First-principles data

According to r²SCAN, an In atom (with a share of the trapped electrons; neighbours O at 2.10, 2.13, 2.15 and 2.20 Å; nearest metal Ga at 2.97 Å; 3.29 Å from the defect) at interstitial H (charge -1; as a hydroxyl; nearest metals Zn at 2.4 Å, Ga at 2.4 Å, Zn at 2.7 Å, In at 3.1 Å and In at 3.3 Å) in InGaZnO4 in the amorphous phase (remark: a learned potential made the glass; metals trap two of the electrons, and in HSE06 such forms are almost never as stable as charge +1; includes a lasting rearrangement of the glass) has an increase in s-electron count within the atomic sphere relative to the same atom without the defect of 0.05.